DFT results

formula	symmetry	system	functional	result	experimental value
triclinic barium magnesium fluoride (Ba₆Mg₁₁F₃₄)	P1̄	-	DFT (r2SCAN)	magnetic moment 0.00 μ_B/atom	-
tetragonal Cu₂BeGeSe₄	I4̄	temperature: 300	DFT (r2SCAN)	lattice thermal conductivity along the most conductive direction at 300 K (BTE, r2SCAN) 8.04 W/mK; isotopically pure average lattice thermal conductivity at 300 K (r2SCAN, BTE) 8.08 W/mK; four-phonon contribution to the total scattering rate of heat-carrying phonons at 300 K (BTE, r2SCAN) 12.4 %; phonon MFP at 50% of cumulative κL at 300 K from the Boltzmann transport equation with r2SCAN 138.9 nm; r2SCAN phonon thermal conductivity in the a direction at 300 K from Boltzmann transport theory 7.94 W/mK; κ_lat,b (300 K, BTE, r2SCAN) 7.94 W/mK	-
cubic GeBr₂Cl₂	F4̄3m	gap: HSE06	the Bethe-Salpeter equation (on r²SCAN's bands, from HSE06's gap)	optical gap (first bright exciton, based on the HSE06 fundamental gap) 2.67 eV	-
Cd5Te4S	R3m	-	r²SCAN+rVV10	volume per atom 32.6 Å³ per atom	-
chalcopyrite CdGeAs₂	I4̄2d	(116) facet	r²SCAN+rVV10	γ_surf 0.75 J/m^2	-
orthorhombic potassium mercury chloride (KHgCl₃)	Pnma	-	r²SCAN+rVV10	formation energy -1.46 eV/atom	KHgCl3 (phase not stated): formation enthalpy -671.1 kJ/mol
monoclinic zinc aluminum zirconium nitride (ZnAl₃ZrN₅)	P2₁	-	DFT (r2SCAN)	bulk elastic modulus 183 GPa	-
tetragonal gallium zirconium niobium oxide (GaZr₂NbO₈)	I4̄2m	-	DFT (r2SCAN)	max. k_t² 7.8 %; maximum longitudinal piezoelectric strain coefficient 62.6 pC/N; maximum longitudinal piezoelectric stress coefficient 2.58 C/m²; maximum effective transverse piezoelectric coefficient e31,f 5.83 C/m²; maximum longitudinal piezoelectric voltage coefficient 117.0 mV m/N; maximum piezoelectric energy-harvesting FOM (e31,f)²/(ε_0ε_r) 72.0 GPa	-
trigonal ordered Ge₀.₇₅Si₀.₂₅O₂	P3₂21	-	DFT (r2SCAN)	formation energy -2.07 eV/atom	-
orthorhombic BeSiO₃	C222	-	DD-RSH-CAM	calculated minimum direct energy gap less the fundamental gap with the dielectric-dependent range-separated hybrid DD-RSH-CAM 0.11 eV	-
orthorhombic ruthenium tungsten oxide (RuWO₄)	P2₁2₁2	-	r²SCAN+U	formation energy -1.75 eV/atom	-
monoclinic potassium calcium vanadium oxide (KCaVO₄)	P2₁/c	temperature: 300	hybrid DFT (HSE06)	lattice part of the thermal conductivity parallel to c at 300 K (Boltzmann transport theory, HSE06 hybrid DFT) 0.81 W/mK	-
rhombohedral silver scandium sulfide (AgScS₂)	R3̄m	temperature: 600, bands: hse06, carriers: holes, doping: 19	perturbation theory (r²SCAN)	high-frequency dielectric constant ε∞ used in the AMSET calculation 7.9	-
tetragonal CuGa₂Al₂ intermetallic	I4/mmm	-	vdW-DF-cx	ρ_calc 5.54 g/cm^3; energy above the lowest-energy combination of other phases 102 meV/atom; density of states at the Fermi level 0.33 per eV per atom	-
cubic titanium boride (TiB₁₂)	Fm3̄m	-	DFT (r2SCAN)	volume per atom 7.6 Å³ per atom	-
monoclinic NbO(PO₄)	Cc	-	r²SCAN, of the electrons alone, at long wavelengths	birefringence 0.162; optical index n 1.919	-
orthorhombic vanadium manganese iron silicide (V₂Mn₃Fe₄Si₃)	Imm2	-	DFT (r2SCAN)	shear modulus G 161 GPa; modulus of elasticity in tension 398 GPa	-
orthorhombic nickel zinc aluminum germanide (Ni₃ZnAlGe₅)	Immm	-	DFT (r2SCAN)	fully quasi-harmonic mean linear thermal expansivity at T = 300 K computed with r2SCAN 16.5 ppm/°C; degree of cancellation of the positive thermal expansivity contribution by negative-γ phonon modes at T = 300 K (r2SCAN meta-GGA) 0.00 %; absolute deviation of the average CLTE at 300 K from 21 × 10⁻⁶/K, calculated with r²SCAN 5.9 ppm/°C	-
hexagonal Rh₂Ir intermetallic	P6₃/mmc	-	DFT (r2SCAN)	shear modulus G 164 GPa; modulus of elasticity in tension 418 GPa	-
trigonal Hg₉Al₂Ge₄F₂₄	P3̄	-	r²SCAN+D4	volume per atom 14.6 Å³ per atom	-
trigonal CaMg₂Bi₂ intermetallic	P3̄m1	-	HSE06 with spin-orbit coupling	calculated E_gap 0.51 eV	-
tetragonal barium bismuth cadmium oxide (Ba₂BiCdO₆)	I4/m	(101) facet	DFT (r2SCAN)	γ_surf 0.43 J/m^2	-
monoclinic Pt₂IrTeSe₅	P2/m	-	Boltzmann equation in r²SCAN	coherence fraction κC/(κP + κC) at 300 K from r2SCAN BTE calculations 0.62 %; mean relative phonon linewidth at 300 K (r2SCAN) 0.3 %	-
monoclinic platinum hafnium oxide (PtHfO₄)	P2/m	-	DFT (r2SCAN)	bulk elastic modulus 229 GPa	-